L12 Pd3V, Mg replacing Pd, 1 of 24 replaced by LDA (remark: doubtful: it includes the strain energy of another functional's geometry) => substitution energy -0.11 eV
intermetallic Sr2Pt3Zn4In in C222, orthorhombic, Ni replacing Zn (site 1 of 3), 1 of 12 replaced by HSE => density of states within about 0.4 eV of the Fermi level 0.335 states/eV per atom
magnesium yttrium carbide (Mg2Y6C) in C2/m, monoclinic by PET-MAD-S 1.6 (machine-learned potential) (remark: doubtful) => shear modulus (Hill average) 25.39 GPa, Young's modulus (Hill average) 65.35 GPa, Poisson's ratio (Hill average) 0.287, longitudinal speed of sound in a polycrystal 4.605 km/s, transverse speed of sound in a polycrystal 2.518 km/s, elastic Debye temperature 277.4 K
Cl2CrF in Immm, orthorhombic, Se replacing Cl, 1 of 16 replaced by LDA => net spin moment of the cell 1 μB, largest spin moment on one atom 2.983 μB
MnAl12 in Im-3, Zn substituting for Mn, 1 in 4 by SevenNet-l3i5 (machine-learned potential) => substitution energy 1.88 eV
Ge7Si9 in Cm, neutral Si vacancy (site 4 of 9), 48-atom cell by optB86b-vdW (remark: doubtful: a label or description may not fit the structure that was computed) => calculated gap between filled and empty levels 0.000 eV
intermetallic CoNi in R-3m, rhombohedral, (10-11) slab, 8.5 Å thin film by MEAM (force field) => surface energy 1.98 J/m2
Mg3SSe2 in Immm by r2SCAN+D4 => calculated smallest direct gap 2.719 eV
Si4GeSn3 in Cm by r²SCAN => density of states within about 0.4 eV of the Fermi level 0.074 states/eV per atom
calcium magnesium sulfide (CaMgS2) in Cmcm, orthorhombic, (001) slab, 13.7 Å thin film by r²SCAN => electron affinity 1.66 eV
lutetium scandium aluminum nitride (Lu3Sc3Al2N) in Fmm2, orthorhombic by r2SCAN+SOC => formation energy -0.70 eV/atom
As5BGa2In2 in I-4m2, tetragonal, Si replacing B, 1 of 5 replaced by HSE (remark: doubtful) => substitution energy -1.19 eV
Ca2VIr3 in P63/mmc, neutral V vacancy, 36-atom cell by GGA-PBEsol => density of states within about 0.4 eV of the Fermi level 0.740 states/eV per atom
intermetallic Ti3Pd4In2 in P-3m1, trigonal, (10-10) slab, 15.4 Å thin film by r²SCAN => net magnetic moment 0.22 μB/atom
intermetallic Ni2AuIn4 in R-3m, rhombohedral, (10-11) slab, 3.6 Å thin film by LDA => work function 4.18 eV
calcium gallate (CaGa2O4) in Fd-3m, cubic, neutral Ga vacancy, 28-atom supercell, referenced to the pure elements by HSE (remark: doubtful: it includes the strain energy of another functional's geometry) => formation energy 9.85 eV
NaBaIrH6 in F-43m, Ti substituting for Ir, 1 in 4 by TASK => net spin moment of the cell 1 μB, largest spin moment on one atom 0.749 μB
Li2RaGeSe4 in I-42m, (100) surface, 3.5 Å film by r²SCAN => calculated band gap 2.07 eV
intermetallic RhCu3Al6 in P3m1, trigonal by OFR2 => density of states within about 0.4 eV of the Fermi level 0.191 states/eV per atom
Ti2PdCu2Zn2 in R-3m, neutral Zn-on-Pd antisite, 28-atom cell by r2SCAN+D3(BJ) => density of states within about 0.4 eV of the Fermi level 0.425 states/eV per atom, spin polarisation near the Fermi level 4.55 %, net spin moment of the cell 4.769 μB, largest spin moment on one atom 0.514 μB
intermetallic Zr6PdSn2 in P31m, trigonal, Sb replacing Sn, 1 of 6 replaced by GGA-PBEsol => density of states within about 0.4 eV of the Fermi level 0.956 states/eV per atom
MnV2S6 in C2/m, sheet, 1 layer by optPBE-vdW (remark: doubtful) => calculated band gap 0.00 eV
MnPt2Cu6 in C2/m, (100) surface, 5.3 Å film by LDA+SOC (remark: not the ground state) => work function 4.65 eV
Cu2CdSnTe4 in I-42m, S substituting for Te, 12.5% S by rMS-RPBEl => calculated gap between filled and empty levels 0.000 eV